First-principles data

| compound | symmetry | case | method | remark | result |
|---|---|---|---|---|---|
| ZrTi2SnS8 | P3m1 | As substituting for S (site 2 of 8), 1 in 24 | r2SCAN+D3(BJ) | - | cell parameter a 3.549 Å; unit cell dimension c 23.16 Å; mean distance between the dopant and its 3 nearest neighbours 2.678 Å; relative change in volume per atom -1.030 % |
| NbTaTi3 | - | thin film exposing the (110) face, around 10 Å in thickness, indices relative to the ordered structure's axes | DFT-r2SCAN | - | WF 3.59 eV |
| In2ZnAg9 | P4/mmm, No. 123 | Au_In center, sublattice concentration 1/4 | DFT-PBEsol | - | density of states within about 0.4 eV of the Fermi energy 0.286 states/eV per atom |
| HfTa4C5 | I4/m | F substituting for C (next to 2 Hf and 4 Ta), 1 in 15 | DFT-HSE06 | - | density of states within about 0.4 eV of the Fermi energy 0.275 states/eV per atom |
| 1T-TiS2 | - | Ce_Ti center, sublattice concentration 1/9 | HSE06+D3(BJ) | - | substitution energy -0.22 eV |
| YSiGeTaO8 | I-4m2, No. 119 | - | DFT (LDA) | doubtful: it includes the strain energy of another functional's geometry | excess enthalpy over a mechanical mixture of I-4m2 YSi2TaO8 and I-4m2 YGe2TaO8 11.04 meV/atom |
| AlHf2B6 | - | thin film exposing the (10-10) face, t_film ≈ 9 Å, surface ∥ parent {11-20}_hex, Ti replacing the outermost Hf | DFT-PBEsol | - | WF 4.68 eV |
| AlGa5N3P3 | Cm, No. 8 | V_P[0] center (site 1 of 3), 36-atom host supercell, chemical potentials taken from the elemental phases | r2SCAN+rVV10 | - | formation enthalpy 2.78 eV |